compound  system  theory  remark  breaking Ir-C bond distance at the TS [Å]  magnitude of the imaginary vibrational wavenumber at the saddle point, slab kept rigid [1/cm]  net Bader charge of the adsorbate at the transition state [e]  zero-point energy correction to the forward activation energy [eV]
the reaction Ir(acac)(CO)* → Ir(CO)* + acac* on Si-terminated IrSi(011) (axes b < a < c)  acac: acetylacetonate  rev-vdW-DF2  the barrier may be far too high, as the path may not begin at the reactant's lowest pose  2.76  150  -1.57  -0.07
the reaction Ir(CH3C(O)CC(CH3)O)(CO)2* → Ir(CO)2* + CH3C(O)CC(CH3)O* on Ir(211)  -  rev-vdW-DF2  -  2.57  73  -0.43  0.01
the reaction Ir(C2H4)(Cp)* → Ir(C2H4)* + (Cp)* on Al/Ir-terminated IrAl(110)  -  rev-vdW-DF2  -  2.63  24  -1.29  -0.04